At the ωB97M-V//r2SCAN+rVV10 level, the reaction HexSH → C6H13S* + H* (by S-H scission, opening one of the surface's Si-O bonds; HexSH = hexanethiol) on methylated amorphous SiO2 as a model for SiOCH, with 2.8 Si–CH3 nm⁻² and 1.4 OH nm⁻² (1.45 nm² cell) (remark: r2SCAN+rVV10 missed its lab check on barriers; one patch of a glass that a learned potential made; the slab may have a lower form) shows an activation barrier (from the adsorbed state) of 2.03 eV and a transition-state energy (relative to the separated reactants) of 1.11 eV.
At the HSE06-D3(BJ)//r2SCAN+rVV10 level, the reaction Si2H5* → SiH(SiH3)* + H* (decomposition of an adsorbed fragment; the group's H moves to a surface Si atom that is three or more bonds from its site, and its Si atom bonds to a surface Si atom that is bonded to its site) at the two atoms of one dimer (Si-Si2H5 and Si-H) on otherwise clean Si0.5Ge0.5(001)-2×1, strained to the lattice of Si (−2.0%) (2.36 nm² cell) (remark: r2SCAN+rVV10 missed its lab check on barriers; a lower path may exist; a spin crossing wasn't calculated; a structure isn't fully relaxed; one random arrangement of the alloy) shows an activation barrier of 1.27 eV, a reverse barrier of 0.89 eV and an overall barrier (largest rise from any state to a later one) of 1.27 eV.
According to HSE06-D3(BJ)//r2SCAN+rVV10, the reaction CH4(g) → CH3* + H* (dissociative adsorption; CH3 goes to the Ga rest atom and H to the Ga adatom) at an adatom and the nearest rest atom (bare Ga and bare Ga) on clean GaN(0001)-(2×2) with Ga adatoms (1.05 nm² cell) (remark: r2SCAN+rVV10 missed its lab check on barriers) has an activation barrier (from the adsorbed state) of 1.17 eV, a transition-state energy (relative to the separated reactants) of 0.92 eV, a reverse barrier of 1.89 eV and an overall barrier (largest rise from any state to a later one) of 1.17 eV.
According to rev-vdW-DF2//r2SCAN+rVV10, the etch step (*Si)GeBr3 + HCl(g) → *SiH + GeBr3Cl(g) (HCl breaking the last Ge-Si back bond) on H/Si(111) at a coverage of one H on every top-layer Si atom (1.15 nm² cell) (remark: r2SCAN+rVV10 missed its lab check on barriers) has an activation barrier (from the adsorbed state) of 2.32 eV, a transition-state energy (relative to the separated reactants) of 2.07 eV, a reverse barrier (from the adsorbed products) of 2.02 eV and an overall barrier (largest rise from any state to a later one, desorption included) of 2.32 eV.
At the r2SCAN on r2SCAN+rVV10 geometries level, the reaction Al-O + NH3 → Al-NH2 + H-O of one molecule with one Al-O bond in amorphous Al2O3 (at one 1.82 Å bond picked as typical, with the attacked Al bonded to 5 O, and the leaving O to 3 Al at angles of 118° and 132° to the bond) (remark: barely checked against measurements; a learned potential made the glass; other bonds change too; probably about 0.2 eV too low, to judge by coupled cluster on molecules; the search is unsure in glasses with a metal; includes the molecule's move from another atom, where it may react more easily; the attacked bond doesn't fully break) shows an activation barrier (from the molecule's lowest state beside the bond) of 0.75 eV.
According to HSE06-D3(BJ)//r2SCAN+rVV10 with a ωB97M-V cluster correction, the reaction Cl* + H* → HCl(g) (recombinative desorption) with one atom from each of two neighbouring top atoms that aren't dimerised (GeH-Cl and GeH-H) on otherwise H-saturated Ge(001)-2×1 with in-plane strain ε∥ = −3.0% (2.41 nm² cell) (remark: r2SCAN+rVV10 missed its lab check on barriers; a lower path may exist) has an activation barrier of 2.25 eV and a reverse barrier (from the adsorbed products) of 1.85 eV.
At the optB88-vdW//r2SCAN+rVV10 level, the reaction N-H* + SiH2I2 → N-SiH2I* + HI on a-Si3N4 with 4.3 NH2/nm² and 4.3 NH/nm² (1.16 nm² cell) (remark: r2SCAN+rVV10 missed its lab check on barriers; its edge-sharing tetrahedra may be unusually reactive; one patch of a glass that a learned potential made; the adsorbed molecule has a nearly broken bond; the slab has a lower form) shows an activation barrier (from the adsorbed state) of 0.40 eV.
At the r2SCAN+rVV10 level, the etch step CHF3(g) → CHF2 (on 1 Cu) + F (on 3 Cu) (CHF3 breaking its C-F bond) on (111)-oriented copper with a clean surface (0.88 nm² cell) (remark: not checked against measurements) shows an activation barrier (from the adsorbed state) of 1.70 eV, a transition-state energy (relative to the separated reactants) of 1.48 eV, a reverse barrier of 1.43 eV and an overall barrier (largest rise from any state to a later one) of 1.70 eV.
According to optB88-vdW//r2SCAN+rVV10, the reaction HCOOH → O2CH* + H* (by O-H scission) on clean (110) facet of W (1.13 nm² cell) (remark: r2SCAN+rVV10 missed its lab check on barriers) has an activation barrier (from the adsorbed state) of 0.80 eV and a transition-state energy (relative to the separated reactants) of -0.98 eV.
According to HSE06-D3(BJ)//r2SCAN+rVV10, the reaction N-H* + MoO2Cl2 → N-MoOCl2(OH)* on AlN(0001) with every outermost Al atom capped, 75% by NH2 and 25% by NH3 (1.00 nm² cell) (remark: r2SCAN+rVV10 missed its lab check on barriers; a higher saddle may lie on the way; includes a surface proton's move; other bonds change too; the polar slab has an unscreened field) has an activation barrier (from the adsorbed state) of 0.51 eV.